Calculated properties

[r2SCAN on r2SCAN+rVV10 geometries] bare GaN(10-10) surface, Cl atom (in CH3AlCl; bonded to Al, and to Ga of the surface) of reacted AlMe2Cl (split into CH3AlCl (on Ga and N) and CH3 (on Ga)), coverage = 1.01/nm2 (remark: other products may be lower): Bader charge on Cl in the ground state = -0.75 e, final-state Bader charge of Cl, including the core-hole charge = -0.02 e, adsorbate's uptake of Bader electrons in response to core ionisation (overstates the charge transfer) = 0.22
[HSE06 ΔSCF on r2SCAN+rVV10 geometries] hydroxylated wurtzite ZnO(0001) (5.6 bridging OH/nm²), C atom (bonded to 3 H and N; C-N 1.45 Å; one of 4 alike) of intact adsorbed HfCp(NMe2)3, coverage = 0.92/nm2 (remark: not checked against measurements; the slab has an unscreened polarization field; partly dissociated, with a bond stretched by over 18%; a bond of the surface opens): ΔE_B(C 1s) relative to C bound to one N and 3 H in gaseous (C5H5)Hf[N(CH3)2]3 = -2.97 eV